DFT (r2SCAN) gives Ir7Al3 (C2/m) (-2% biaxial strain in the (010) plane) a cell parameter a of 13.17 angstrom, a cell parameter along the b axis of 4.170 angstrom, a unit-cell parameter c of 5.157 angstrom, a crystal density of 17.34 g/cm3, a ⟨dNN⟩ of 2.499 angstrom and a min. Ir–1NN distance of 2.472 angstrom.
DFT (r2SCAN) gives Ru3Co5 (Cmmm) a net magnetic moment μ of 1.52 μ_B/atom.
hybrid DFT (HSE06) predicts that Hf3CdC (#63) has a density of states within about 0.2 eV of the Fermi energy of 0.379 states/eV per atom.
RPA@PBEsol predicts that MgSc2Ni (#123) (remark: doubtful: it includes the strain energy of another functional's geometry) has a formation energy of -0.28 eV atom⁻¹.
r2SCAN+rVV10 predicts that TiTeSe (#164) has a volume of 25.0 Å3/atom.
rVV10 predicts that SrAs4O6Br2 (#139) has a theoretical VBM–CBM gap of 0.00 eV.
DFT (r2SCAN) gives Ag3Zn8 (C2/m) a bulk modulus B0 of 100 GPa.
hybrid DFT (HSE06) gives monoclinic Nb12WO33 (+0.5% (100) biaxial strain) a theoretical minimum vertical band gap of 3.634 eV, a strain energy of 0.497 meV atom⁻¹ and a half-trace of the in-plane stress tensor (compression negative) of 1.266 GPa.
DFT (r2SCAN) predicts that Ir2CoAl3 (P4/mmm) has a volume of 12.8 Å3/atom.
DFT (r2SCAN) gives TiNbNi2Cu2 (#164) (in the unit cell of TiNbNi2Zn2) a density of states within about 0.2 eV of the Fermi energy of 0.932 states/eV per atom.
DFT-PBEsol predicts that Fe6AlSnC2 (I4/mmm) has a volume of 10.4 Å3/atom.
SCAN predicts that Mn2B (#140) (+3% [100] uniaxial strain) has a density of states within about 0.2 eV of the Fermi energy of 0.758 states/eV per atom.
optB88-vdW predicts that MgPb3Se2Te2 (#65) (remark: doubtful) has a CBM effective mass of 0.24 m_e.
WC predicts that Au4Ga3Bi3 (P3m1) has a density of states within about 0.2 eV of the Fermi energy of 0.417 states/eV per atom.
r2SCAN+D3(BJ) predicts that PtTa2Te6 (#12) (in the unit cell of PtV2Te6) has a density of states within about 0.2 eV of the Fermi energy of 0.468 states/eV per atom.
DFT (r2SCAN) predicts that La2YAlO6 (#148) has a hole conductivity effective mass (directional harmonic mean) of 1.459 m_e.